| Compound | Symmetry | System | Functional | Remark | N(E) within ~0.4 eV of E$_F$ [states/eV per atom] |
|---|---|---|---|---|---|
| Mo$_3$NbS$_8$ | Pmm2 | neutral point defect Nb$_\text{Mo}$ (site 2 of 3), simulation box of 24 atoms | r2SCAN | doubtful | 0.338 |
| lithium aluminum nickel selenide LiAlNi4Se8 | I-4m2, no. 119 | - | AM05 | - | 0.622 |
| GeSb2Se4 | R-3m | neutral Sb interstitial, 28-atom cell | PBEsol | - | 0.424 |
| AlB2-type vanadium diboride | - | - | revPBE | - | 0.404 |
| tungsten diphosphide | Cmc2$_1$ | - | PBEsol | - | 0.180 |
| Nb$_2$CN | Pmm2 | - | PBEsol | - | 0.508 |
| VWC$_2$ | Pmm2 | - | PBEsol | - | 0.667 |
| Ta3Al5 | Pmmm | - | PBEsol | - | 0.494 |